r²SCAN+rVV10 gives rutile TiO2 with 2 Sc for Ti and 1 W for Ti in 16 formula units (lowest arrangement found, stress-free, space group Cm, the ideal rutile cell's axes a ≤ b) (remark: this method missed its lab check; the rutile cell can't hold a distortion that may lower it; functionals disagree on how polar it is; the cell is polar, so this may be a frozen ferroelectric's response; undoped rutile TiO2 comes out much too soft) a soft phonon frequency for polarization along a of 38 1/cm, a soft phonon frequency for polarization along b of 38 1/cm, a soft-mode frequency along the c axis of 46 1/cm, a proportion of the ionic dielectric response along a arising from the soft phonon of 0.32, a soft-mode fraction of the ionic dielectric tensor component ε$_{ion}$,bb of 0.32 and a c-axis soft-mode contribution normalized to the c-axis ionic dielectric constant of 0.74.
r2SCAN meta-GGA predicts that RuSi (Pm-3m) (in compression along [100], other stresses relaxed) (remark: past the first instability in r2SCAN) has a length of the most stretched Ru–Ru bond at 12% compressive strain of 3.008 Å, a length of the most stretched Ru–Ru bond at 14% compressive strain of 3.034 Å, a length of the most stretched Ru–Ru bond at 16% compressive strain of 3.086 Å, a length of the most stretched Ru–Ru bond at 17% compressive strain of 3.119 Å and a length of the most stretched Ru–Ru bond at 18% compressive strain of 3.159 Å.
transition-state theory on r²SCAN+rVV10 predicts that the reaction S (adatom) + Si (top layer) → S (top layer) + Si (adatom) (an adatom's exchange into the top layer) on clean Si(001)-(2×1) under +3.0% biaxial strain (slab model with a 2.51 nm² lateral cell) (remark: not checked against measurements; a bare dimer is flat rather than buckled in some state; a lower path may exist; a structure isn't fully relaxed; on this stretched face a flat dimer may be lower) has a log10 of the rate coefficient in s⁻¹ for the barrier crossing out of an intermediate at 400 °C of -4.1, a log10 of the rate coefficient in s⁻¹ for the barrier crossing out of an intermediate at 600 °C of -0.1, a log10 of the rate coefficient in s⁻¹ for the barrier crossing out of an intermediate at 800 °C of 2.4 and a log10 of the rate coefficient in s⁻¹ for the barrier crossing out of an intermediate at 1000 °C of 4.1.
r2SCAN meta-GGA gives S-substituted GaP (F-43m, 1.56% S occupancy on the P site, 3.9×10²⁰ cm⁻³) (periodic dopants in charge state q = 0, undoped lattice parameters from r2SCAN, w/o SOC) (remark: the same calculation in HSE06 missed its lab check) a calculated ΔE$_g$ (undoped host, same electron density, jellium background) of -0.004 eV.
optB88-vdW//rev-vdW-DF2 predicts that dissociation of adsorbed SiH$_3$Cl into SiH$_2$Cl* and H* on Si-terminated CoSi$_2$(111) bearing 6.3 CH$_2$CHCH$_2$ per nm² (slab area 1.12 × 10⁻¹⁴ cm² per cell) (remark: not checked against measurements; the surface itself rearranges; the layer rearranges into a higher form than its reference, and a lower one may exist; the search may have missed a lower arrangement of the layer) has a surface reaction energy ΔE, each adsorbate in its own cell of 0.61 eV.
HSE06 on r²SCAN geometries gives an In atom (bonded to 6 O; 3.94 Å from the defect) at interstitial H (charge +1; as a hydroxyl; nearest metals Zn at 2.4 Å, Zn at 2.5 Å, In at 2.6 Å, Zn at 2.6 Å and Zn at 3.0 Å) in amorphous In-Zn oxide (In:Zn = 2:1) (remark: such values missed their lab check, which had only other elements; a learned potential made the glass) a C_Q(¹¹⁵In) of -243 MHz.
HSE06-D3(BJ)//r²SCAN+rVV10 with a CCSD(T) cluster correction gives the etch step (*O)3Si(OCH3) + HF(g) + NH3(g) → (*O)2SiF(OCH3) + *OH + NH3(g) (HF breaking the Si-O back bond, with NH3 as the proton's relay) on α-cristobalite SiO2(101) with 4.9 OCH3 per nm² (1.63 nm² cell) (remark: not checked against measurements) a coadsorption energy E$_{coads}$ of both reactant molecules (negative = bound) of -0.93 eV, an energy of the separated products relative to the separated reactants of 0.51 eV and a reaction energy ΔE$_r$ (free reactants to adsorbed products, desorption excluded) of 0.03 eV.
HSE06 on r²SCAN geometries predicts that GaAs (F-43m) with Y on 3.12% of the Ga sites (6.9×10²⁰ cm⁻³) (periodic array of neutral dopants, at the undoped r2SCAN lattice, no spin-orbit coupling) (remark: not checked against measurements) has a free-carrier-to-dopant ratio n$_{free}$/N$_{dop}$ (carriers in host bands) of 0.00, a calculated band gap E$_g$ of the undoped host of 1.304 eV and a calculated minimum filled-to-empty band gap E$_{gap}$ of the doped material across the Brillouin-zone sampling points of 1.388 eV.
DFT (PBEsol) gives (Sr, Nb) co-doped monoclinic ZrO$_2$ (P21/c) with 3.12% Sr and 6.25% Nb on the cation sites (fully relaxed, single Zr$_{29}$Nb$_2$SrO$_{64}$ SQS) (remark: not checked against measurements) a min(a$_{pc}$, b$_{pc}$, c$_{pc}$) of 5.132 Å, a pseudocubic lattice parameter b$_{pc}$, with a$_{pc}$ ≤ b$_{pc}$ ≤ c$_{pc}$ of 5.218 Å and a longest pseudocubic lattice constant of 5.294 Å.
ωB97M-V/C-PCM//B3LYP-D4 with no outer waters and a literature proton hydration energy gives the aqueous equilibrium [Ag(C5H7O2)(H2O)] ⇌ [Ag(C5H7O2)(OH)]⁻ + H⁺ (ligand, in any protonation state: acetylacetonate) (remark: the same calculation in ωB97M-V/SMD missed its lab check) a pKa value at 25 °C of 11.4.
HISS gives Ti substituting for Y in cubic Y$_2$O$_3$ (Ia-3) (on Y bonded to 6 O at 2.28 Å on average, magnetization 1 μB per cell at charge +2 and 0 μB per cell at charge +1, not the lowest-energy form at charge +1) (remark: the host also self-traps holes; such values missed their lab check) a vertical photoionisation energy for hole release from charge state +2 of 2.45 eV.
HSE06 on r²SCAN+rVV10 geometries gives polar orthorhombic (Pca21) HfO2 with Li on 6.25% of the cation sites and compensating vacancies on 4.69% of the O sites (stress-free, one quasi-random Hf30Li2O61 cell, uniform polarization reversal through the tetragonal structure) (remark: not checked against measurements; the tetragonal structure is distorted) a polarization reversal barrier of 19.8 meV per formula unit.
PBEsol on HSE06 geometries gives Co substituting for Ge in tetragonal GeO$_2$ (charge -2, spin 3/2, about D2h symmetry, nucleus: Co with 6 O at 2.01 Å, part of the defect and with the most spin) (remark: not checked against measurements) an e²Qq/h (⁵⁹Co) of -147 MHz.
r²SCAN ΔSCF on r²SCAN+rVV10 geometries gives a C atom (in CH3; bonded to 3 H, and to Si of the surface) of the adsorbed product of the step AlMe2(OiPr) → AlMe(OiPr)* + Me* on clean β-Si$_3$N$_4$(0001) slab (surface coverage 0.67 nm⁻²) (remark: not checked against measurements; the surface is metastable, as it has a lower form; the product may have lower forms) a shift in C 1s binding energy from that of C bonded to 3 H and Al in dimethylaluminum isopropoxide (DMAI) vapor of -0.60 eV, an initial-state part of the C 1s shift (relative to C bonded to 3 H and Al in gaseous AlMe2(OiPr)) of 0.62 eV and a screening part of the C 1s XPS binding-energy shift relative to C bonded to 3 H and one Al in gas-phase DMAI of -1.22 eV.
PBEsol ΔSCF on HSE06 geometries predicts that a Si atom (bonded to 3 Si at 2.32 to 2.36 Å; 2.1 Å from the defect's centre; 4.6 Å into the Si from the interface) at a Si vacancy (charge -2; 3.4 Å into the Si from the interface) in a stack of (001)Si/SiO$_2$ structure (model no. 3) (remark: atoms' shifts narrowly missed their lab check; one small model of the interface; the frozen core made Si's shifts 12% too large in test molecules; not converged with the cell's size) has a Si 2p chemical shift relative to the same atom in the absence of the defect of -1.02 eV and a ΔE$_B$^initial(Si 2p) vs. the same atom without the defect of -0.82 eV.
r2SCAN meta-GGA gives zinc impurity atoms dissolved in tetragonal Ta (P4$_2$/mnm) (remark: this method missed its lab check) an equilibrium activation enthalpy of interstitial diffusion, with its most stable site as the zero of energy of 3.70 eV.
ωB97X-D3(BJ) predicts that an intermediate of the gas-phase silylation Pt(CH3)2(cod) + SiHCl3 → Pt(SiCl3)(CH3)(cod) + CH4 (singlet, whose only reacting bonds are the old Pt-C and the new Pt-Si; cod: 1,5-cyclooctadiene) has an entropy relative to the separated reactants at 298 K and 1 bar of -190.3 J/(mol K), a Pt···H separation in the additional bonding contact between the reactants of 1.61 Å, a MBO of the extra Pt–H bond between the two reactants of 0.72 and a Hirshfeld charge of the first reactant fragment of 0.23 e.
r2SCAN meta-GGA predicts that Ta-substituted β-Ga$_2$O$_3$ (C2/m, Ta on Ga sites, Ta/(Ta+Ga) = 4.17 at.%, 1.6×10²¹ cm⁻³) (charge-neutral periodic doping, site bonded to 6 oxygen atoms, cell fixed to the undoped r2SCAN lattice, dopant site symmetry m, no spin-orbit interaction) (remark: not checked against measurements) has a doped-to-undoped band velocity ratio at the Fermi surface, corrected for supercell band folding of 0.96, an unfolded spectral weight at the Fermi level of 95 %, a Ta contribution to the band at the Fermi level of 2.2 % and a host band weight on the substitution site before doping (at the Fermi surface) of 2.0 %.
optB88-vdW//rev-vdW-DF2 gives the reaction Al(EtCp)(CH3)2* → Al(CH3)2* + (EtCp)* on Al-terminated NiAl(100) (remark: this method puts whole depositions too far uphill; an adsorbate's ring lies on the surface, and has nearly left its metal) a surface reaction energy ΔE, each adsorbate in its own cell of -0.57 eV.
r²SCAN+rVV10 gives the 8-formula-unit SrZrO$_3$ perovskite supercell with 1 Zn substituted for Sr (stress-free cell, symmetry Pm) (remark: not checked against measurements) an O character of the VBM of 0.96, a Zr character of the CBM of 0.84, a Sr character of the CBM of 0.09 and an O character of the CBM of 0.07.
DFT-LDA gives AlN (wurtzite), Ca content 16.7% and Si content 16.7% of cation sites ((0001) film, 0% biaxial strain, Al$_{32}$Ca$_8$Si$_8$N$_{48}$ SQS cell, homogeneous polarization switching via the h-BN-like structure) (remark: not checked against measurements) a polarization reversal barrier of 445.4 meV per formula unit, a relative energy of the reversed state (initial state = 0, dopants not redistributed) of -8.7 meV per formula unit and a c-axis spontaneous polarization, half the polarization change on switching of 128.6 μC/cm².
r2SCAN meta-GGA predicts that an O atom (bonded to 4 Ga; 2.92 Å from the defect) at an O vacancy holding two H (charge +2; as one H on metal and a hydroxyl; the missing O was bonded to 2 Ga and 1 Zn; nearest metals Ga at 1.8 Å, Ga at 1.9 Å, Zn at 3.2 Å, Ga at 3.4 Å and Ga at 3.5 Å) in amorphous oxide of Ga and Zn in the atomic ratio 2:1 (remark: not checked against measurements; a learned potential made the glass; without the cell's charged background, about 0.2 eV higher per unit of positive charge; with the core hole its sign may differ) has an O 1s XPS binding energy shift (initial-state approximation) referenced to the mean of all O sites in the defect-free film of 0.53 eV and an initial-state oxygen 1s core-electron binding energy minus that of the same atom without the defect of 0.31 eV.
HSE06 ΔSCF on r²SCAN+rVV10 geometries predicts that a C atom (in C5H7O2; bonded to H and 2 C) of reacted acetylacetone (enol) (split into C5H7O2 (on Ga) and H (on O)) on OH-terminated β-Ga$_2$O$_3$(010) with 5.8 terminal and 5.8 bridging hydroxyls per nm² (surface coverage 0.73 nm⁻²) (remark: not checked against measurements; other products may be lower) has a C 1s core-level shift with respect to the C bound to H and 2 C atoms in gaseous Hacac of -0.68 eV.
r2SCAN meta-GGA gives Al3Sc (Pm-3m) (L12 structure, in tension along [211], other stresses relaxed) an elastic strain energy per atom under a tensile strain of 1% of 1.0 meV atom⁻¹, an elastic strain energy per atom under a tensile strain of 2.5% of 6.1 meV atom⁻¹, an elastic strain energy per atom under a tensile strain of 5% of 22.7 meV atom⁻¹, an elastic strain energy per atom under a tensile strain of 7.5% of 46.9 meV atom⁻¹, an elastic strain energy per atom under a tensile strain of 10% of 75.5 meV atom⁻¹ and an elastic strain energy per atom under a tensile strain of 12.5% of 106.6 meV atom⁻¹.